{"formula": "a-Ga-Zn-O (cation ratio Ga:Zn = 2:1)", "case": "O atom (bonded to 2 Ga and 1 Zn; 2.63 Å from the defect) at an O vacancy holding one H (charge -1; as H on metal; the missing O was bonded to 3 Ga; nearest metals Ga at 1.5 Å, Ga at 1.7 Å, Ga at 2.1 Å, Zn at 3.6 Å and Ga at 3.6 Å)", "xc": "DFT (r2SCAN)", "remark": "such values missed their lab check; a learned potential made the glass; metals trap two of the electrons", "oxygen-17 quadrupolar coupling C_Q [MHz]": 6.49, "asymmetry parameter of the nuclear quadrupole interaction": 0.31}
{"formula": "a-InGaZnO (In:Ga:Zn = 3:2:1)", "case": "Ga atom (bonded to 6 O; 3.91 Å from the defect) at an O vacancy (charge 0; the missing O was bonded to 1 In, 2 Ga and 1 Zn; nearest metals Ga at 1.8 Å, In at 1.8 Å, Zn at 2.5 Å, Ga at 2.5 Å and Ga at 3.5 Å)", "xc": "DFT (r2SCAN)", "remark": "such values missed their lab check; a learned potential made the glass", "⁷¹Ga quadrupolar coupling constant C_Q [MHz]": 15.6, "asymmetry parameter of the nuclear quadrupole interaction": 0.77}
{"formula": "gaseous YEt2(OH)⁻", "case": "doublet, rearranged, anion of: diethyl(hydroxo)yttrium", "xc": "ωB97X-D3(BJ)", "q_Hirshfeld(Y) [e]": 0.19, "Hirshfeld Nα − Nβ for the Y atom": 0.90}
{"formula": "rearranged form of bare monoclinic HfO2(001), then modified (O replaced by 2 Cl: 5.7 per nm²)", "case": "recoil ejection of HfCl2 from the surface, kick along the outward normal to the group HfCl2 as a whole, which has 1 Hf-O and 2 Hf-Cl bonds to the surface and whose Hf lies 1.98 Å below the highest atom, 1.06 nm² cell at 0 K", "xc": "DFT (r2SCAN)", "remark": "not checked against measurements", "energy to remove a neutral HfCl2 fragment to infinity without any relaxation [eV]": 11.51}